First-principles data

Formula  Symmetry  Theory  ΔH_f [eV/atom]
antiperovskite Mn3ZnN  -  PET-OMat-S (machine-learned potential)  -0.3
Sn2GeSi7  Imm2  r2SCAN meta-GGA  0.1
ZrHfGa6  No. 123  SOGGA  -0.5
ZnTlAlSeTe3  No. 1  r2SCAN meta-GGA  -0.5
Hg5Se2Te3  No. 119  PET-OMAD-S (machine-learned potential)  -0.2
TaMo2CN2  No. 8  r2SCAN meta-GGA  -0.7
sulvanite-type copper vanadium telluride  No. 215  TM  -0.2
KBr3 (potassium tribromide)  No. 2  DFT-LDA  -1.3
SnHfGe2O7  C2  r2SCAN meta-GGA  -2.2
CTe2 (carbon ditelluride)  No. 205  vdW-DF2  0.9
MgAu2F8  No. 12  BEEF-vdW  -1.8
Au2Ag3  C2/m  HSE06 hybrid DFT  -0.1